Computed values

1. NaAgSe (P4/nmm, No. 129), biaxially strained by -0.75% in the (001) plane: LDA ΔE vs. the undeformed cell 0.614 meV atom⁻¹, average in-plane normal stress (+ tensile, − compressive) -0.570 GPa
2. rhombohedral tungsten disulphide: rev-vdW-DF2 calculated Eg 0.88 eV [measured: optical gap = 2.07 eV (3R)]